* thermal ALD-Ru on Ru(0001) (precursor: Ru(C6H6)(TMM), reactant: O3), doses: 10 Pa for 2 s then 100 Pa for 10 s, with 5 s purges, tmm: trimethylenemethane: a mean-field microkinetic model on RPBE//rev-vdW-DF2 (worse than guessing on published processes) (remark: this model missed its lab check; the model has no sink for the precursor's carbon, so any that stays limits growth; etching; that may be false, as this functional puts deposition too far uphill; etching may be this functional's error) net Ru growth per cycle at 400 °C -1.1 atoms/nm²